Calculated properties

We ran HSE06 on Mo_Hf in monoclinic hafnium(IV) oxide (charge +1, spin 1/2, about C1 symmetry, nucleus: O with 1 Mo at 2.09 Å and 3 Hf at 2.19 to 2.30 Å, 2.09 Å from the atom with the most spin) and found that its a_iso(¹⁷O) is 0.41 MHz, its anisotropic ¹⁷O hyperfine coupling constant b (A∥ = a + 2b) is -5.58 MHz, its nuclear quadrupole coupling constant of ¹⁷O is -3.00 MHz, its EFG asymmetry parameter η is 0.20, its Voronoi atomic spin population ρ is 0.030 electrons and its Np↑ − Np↓ in the atom's PAW sphere is 0.011 electrons.
When a Zn atom (bonded to 4 O; 3.80 Å from the defect) at an O vacancy holding two H (charge 0; as two H on metals; the missing O was bonded to 4 In; nearest metals In at 2.1 Å, In at 2.2 Å, In at 2.7 Å, In at 3.0 Å and In at 3.5 Å) in a-InZnO (In:Zn = 2:1) is calculated with r2SCAN (remark: not checked against measurements; a learned potential made the glass; the structure isn't a minimum in HSE06; with the core hole its sign may differ), the Zn 1s XPS binding energy shift (initial-state approximation) referenced to the mean of all Zn sites in the defect-free film is 0.22 eV and the initial-state contribution to the Zn 1s binding energy shift, referenced to the same atom with no defect present is -0.12 eV.